Computed values

RPBE ΔSCF on r2SCAN+rVV10 geometries predicts that a surface Co atom (bonded to 6 Si, and to Cl and W of the adsorbate; 0.5 Å below the adsorbate-free surface's top heavy atom) beside reacted WOCl4 (split into Cl2OW (on Co and Si), Cl (on Si) and Cl (on Co and Si)) on bare CoSi2(111), ending in a Si-Co-Si trilayer (coverage 0.91 per nm²) (remark: its lab check passed, but had no case like this; its calibration, in a metal, may not carry over; other products may be lower) has a core-level Co 2p3/2 binding energy (from the Fermi level, calibrated to one measured line) of 778.28 eV.
DD-r2SCAN gives the Ru_i defect in 4H-SiC (spin-polarized, total moment 0 μB at charge state +2 and 1 μB at charge state +1) a transition level above valence band (+2/+1) of 2.20 eV and a transition level below conduction band (+2/+1) of 1.30 eV.
HSE06-D3(BJ)//r2SCAN+rVV10 with a CCSD(T) cluster correction gives the etch step (*O)2SiF2 + HF(g) + H2O(g) → (*O)SiF3 + *OH + H2O(g) (HF breaking the Si-O back bond, with H2O as the proton's relay; once the site has reacted with 1 HF) on α-cristobalite SiO2(101) with 4.9 NH2 per nm² (1.63 nm² cell) (remark: not checked against measurements; a better way to the gas may need less; the surface is metastable, as it has a lower form) a desorption energy of the gaseous product of 0.58 eV.
LAK on r2SCAN geometries gives an In atom (neighbours O at 2.14, 2.20, 2.20, 2.34 and 2.41 Å; H at 1.79 Å; nearest metal In at 3.18 Å; 1.79 Å from the defect) at an O vacancy holding two H (charge 0; as two H on metals; the missing O was bonded to 3 In; nearest metals In at 2.2 Å, In at 2.3 Å, In at 2.4 Å, In at 3.2 Å and In at 3.2 Å) in In2O3 (amorphous) (remark: such values missed their lab check, which had only other elements; a learned potential made the glass) a quadrupole coupling C_Q of ¹¹⁵In of -357 MHz and a field-gradient asymmetry η of 0.85.
r2SCAN+rVV10 predicts that a single In adatom at an A step (with a square microfacet) of Rh(111) (remark: this method missed its lab check on metal adatoms; the slab's magnetism may be an artefact) has an adsorption energy at the step's foot, from the free atom (negative if bound) of -4.750 eV.
HSE06-D3//r2SCAN+rVV10 predicts that SiH2Cl2 adsorbed on hydroxylated monoclinic ZrO2(-111), with 2.3 terminal OH, 2.3 bridging OH and 2.3 H2O per nm² (coverage 0.75 per nm², intact) (remark: not checked against measurements; partly dissociated, with a bond stretched by over 18%; at best metastable, as a reacted form is lower in r2SCAN+rVV10; a bond of the surface opens) has an adsorption energy (negative if bound) of -1.55 eV.
harmonic transition-state theory on r2SCAN+rVV10//rev-vdW-DF2 gives the surface reaction SiH4* → SiH3* + H* over PtSi(011), Si-terminated, axes b < a < c, with a preadsorbed F density of 5.7 per nm² (1.58 nm² of surface per periodic cell) (remark: the same calculation in rev-vdW-DF2 missed its lab check on clean surfaces' barriers; the layer has a lower arrangement that the search missed; the surface itself rearranges; counts from the reactant's rearranged layer; any barrier to entering the layer is left out) a log10 of the reaction probability per collision from the gas (300 °C, if the layer doesn't block it) of -5.0.
PBEsol ΔSCF on r2SCAN+rVV10 geometries predicts that a surface O atom (bonded to 3 Hf, and to W of the adsorbate; 1.4 Å below the adsorbate-free surface's top heavy atom) beside the adsorbed product of the step O-W(NtBu)2(NMe2)* + H2O → O-W(NtBu)2(OH)* + HNMe2 (earlier: W(NtBu)2(NMe2)2 binds at O-H and loses NMe2 as HNMe2) on hydroxylated (-111) face of monoclinic-phase HfO2 bearing 2.3 terminal and 2.3 bridging OH groups per square nanometer (surface coverage 0.76 nm⁻²) (remark: its lab check passed, but had no case like this; the product may have lower forms) has a core-level O 1s binding energy (from the vacuum level of the adsorbate-free surface, calibrated to one measured line) of 535.46 eV and a core-level O 1s binding-energy shift (relative to the substrate's own line) of 0.11 eV.